Calculated properties

monoclinic LaBS3 [C2/m]; r2SCAN meta-GGA; E_f -1.46 eV per atom
tetragonal VMnNi2 [P4/mmm]; r2SCAN meta-GGA; C11 224 GPa; C12 138 GPa; C13 125 GPa; C33 311 GPa; C44 146 GPa; C66 154 GPa
trigonal La3Ga2CrO9 [P-3m1]; r2SCAN+U; net magnetic moment μ 0.00 Bohr magnetons per atom
monoclinic Sr2Ag3Sn2 [C2/m]; r2SCAN meta-GGA (remark: metallic, and in good metals electrons carry most of the heat); Pugh's ductility index (B/G) 1.77; longitudinal speed of sound 3.39 km/s; sound velocity v_T (shear mode) 1.92 km/s; average sound speed v_avg 2.14 km/s; Debye temperature T_D 214 K; minimum lattice thermal conductivity 0.46 W m-1 K-1
rhombohedral Sc2SeS [R-3m]; r2SCAN meta-GGA; unscreened plasma frequency 3.86 eV; root-mean-square Fermi velocity 4.79 ×10⁵ m/s; λ × ρ_0 17.3 ×10⁻¹⁶ Ω m²; plasma frequency along the direction where it is lowest 2.53 eV; maximum Drude plasma frequency 4.38 eV; ρ × λ (best axis) 13.8 ×10⁻¹⁶ Ω m²
monoclinic La4RhPt2 [C2/m]; r2SCAN meta-GGA; volume-normalised absorption cross-section of a small spherical particle in water over 400–700 nm 18 μm²/μm³; volume-normalised absorption cross-section of a small spherical particle in water over 700–1350 nm 6.9 μm²/μm³
tetragonal SrCa2Ti2O7 [P42/mnm]; r2SCAN + spin-orbit coupling; spin-orbit-induced spin splitting in the valence band 0.00 meV; valence-band spin-splitting strength α_v 0.00 eV Å; conduction-electron spin splitting 0.00 meV; SOC-induced spin-splitting parameter α (conduction band) 0.00 eV Å
orthorhombic LaCo2Zn5 [Immm]; r2SCAN meta-GGA; intensity reflection coefficient at 450 nm 59 %; intensity reflection coefficient at 550 nm 67 %; intensity reflection coefficient at 633 nm 65 %; intensity reflection coefficient at 650 nm 66 %
orthorhombic Rb5NbO4F2 [Amm2]; HSE06 hybrid DFT; calculated E_g 5.19 eV
Tb3SiBr3 [I4132]; r2SCAN+rVV10; intensity reflection coefficient at 450 nm 19 %; intensity reflection coefficient at 550 nm 25 %; intensity reflection coefficient at 633 nm 26 %; intensity reflection coefficient at 650 nm 27 %
triclinic C10H8ClN3O2Zn [P-1]; r2SCAN+rVV10; Zn 3d PDOS per atom integrated over occupied states 10; occupied Zn 3d band centre relative to the VBM -4.82 eV; C 2p PDOS per atom integrated over occupied states 2.7; occupied C 2p band centre relative to the VBM -5.10 eV; O 2p PDOS per atom integrated over occupied states 4.8; occupied O 2p band centre relative to the VBM -3.23 eV
monoclinic Sr3Pt2Si4 [C2/m]; r2SCAN meta-GGA; density of states at the Fermi energy 0.26 per eV per atom